Compound  Space group  System  Method  Remark  Result
Hf4Nb2Al3C3  C2/c  neutral C-on-Al antisite (site 1 of 2), 24-atom cell  OFR2  -  density of electronic states g(E) within roughly 0.4 eV on either side of the Fermi level 0.366 states/eV per atom
Hf6NiSi2  P-62m  -  DFT-r2SCAN  -  cell length a 7.456 Å; cell length c 3.464 Å
Ca2IrPd3Ga4  C222  Al at the Ga position (site 1 of 3), 1 out of 12  MACE-MPA-0 (machine-learned potential)  -  ΔE_sub -0.17 eV
Ba5CaAs6  Amm2  -  PET-OMat-S (machine-learned potential)  -  bulk modulus K 32 GPa
V5Se4  I4/m  Si at the vanadium position (12-fold site), dopant: Si, 10%  DFT-PBEsol  -  density of electronic states g(E) within roughly 0.4 eV on either side of the Fermi level 0.840 states/eV per atom
Ir4InSe8  I-4m2  Rh at the Ir position, 1 out of 8  DFT-PBEsol  -  density of electronic states g(E) within roughly 0.4 eV on either side of the Fermi level 0.472 states/eV per atom
NbRh  P4/mmm  W at the Nb position, dopant: W, 6.25%  DFT-r2SCAN  -  cell length a 2.846 Å; cell length c 3.849 Å; avg. dopant–NN distance (12 neighbors) 2.762 Å; per-atom volume change ΔV/V0 -0.337 %
FeB4  P63/mmc  (10-10) facet, film 4.9 angstroms in thickness  DFT-r2SCAN  -  average nearest-neighbor distance 1.786 Å; extent of the slab's atomic coordinates along the surface normal 3.563 Å; shortest nearest-neighbor distance 1.692 Å
FeSc2Ge2  Immm  -  DFT-HSE06  -  computed band-gap energy 0.00 eV
FrTlCl3  Fm-3m  (110) surface, 11.7 Å film  HISS  -  computed band-gap energy 2.25 eV
CaHf4S8  R-3m  neutral missing S atom (3-fold site), 26-atom cell, chemical potentials of the pure elements  DFT-HSE06  doubtful: it includes the strain energy of another functional's geometry  ΔEf 4.35 eV
Cu2RhSe4  P2/m  Cl substituting for Se (next to 2 Cu and 2 Rh), 1 in 16  r2SCAN+SOC  doubtful: it includes the strain energy of another functional's geometry  ΔE_sub -0.62 eV
CaCuBi  F-43m  -  PET-MAD-S 1.6 (machine-learned potential)  without LO-TO splitting  top zone-centre optical mode 184 cm^-1
La2OSe2  Cmc21  (110) surface, 16.1 Å film  HISS  doubtful: it includes the strain energy of another functional's geometry  surface energy σ 0.94 J m⁻²
Nb2CrRuN2  P4mm  neutral missing N atom (next to 1 Cr and 5 Nb), 24-atom simulation cell  DFT-PBEsol  -  density of electronic states g(E) within roughly 0.4 eV on either side of the Fermi level 0.733 states/eV per atom; spin polarisation near the Fermi level 2.66 %; cell spin magnetic moment 1.416 Bohr magnetons; maximum atom-resolved spin moment 0.999 Bohr magnetons
Zn3Ga5  R-3m  -  DFT-HSE06  -  density of electronic states g(E) within roughly 0.4 eV on either side of the Fermi level 0.312 states/eV per atom